{"compound": "LuCuO2", "space_group": "R-3m", "system": "+2% biaxial strain in the (10-10) plane, other dimensions held", "method": "PBEsol", "strain-induced change in total energy [meV atom⁻¹]": 12.29, "direction-averaged in-plane stress σ_ip (positive for tension) [GPa]": 6.582}
{"compound": "PtBiS (platinum bismuth sulfide)", "space_group": "P213", "method": "PBEsol", "Poisson's ratio ν_H in the Hill approximation": 0.352, "v_L (polycrystal) [km/s]": 3.732, "transverse wave speed c_T in a polycrystalline solid [km/s]": 1.784, "Debye temperature from elastic wave velocities [K]": 217.4}